Calculated properties

[HSE06] SiO2 on Si(001), model 2, Si dangling bond (backed by three Si, a model of the Pb1 centre) with added H near the interface, 1.1 angstroms inside the silicon from interface 2 (remark: one site in one model; a lower structure may be missing; this method missed its lab check): binding energy (positive = bound) relative to interstitial H located 7.0 Å into the Si, with the Fermi level at the Si valence band maximum = 1.82 eV, binding energy E_B (reference: H interstitial 7.0 Å into the Si, E_F = (E_C + E_V)/2 in Si, positive means bound) = 2.44 eV, BE vs. interstitial H at depth 7.0 Å in Si (E_F at Si CB edge, positive = bound) = 2.27 eV